DFT results

When the Co-Pt-Ni compound CoPtNi2 (P4mm) is calculated with MACE-MPA-0 (machine-learned potential), the G_Hill is 99.24 GPa, the modulus of elasticity (Hill average) is 258.7 GPa, the elastic stiffness constant C11 is 376.1 GPa, the elastic stiffness constant C12 is 107.8 GPa, the elastic stiffness constant C13 is 179.5 GPa and the elastic stiffness constant C33 is 290.2 GPa.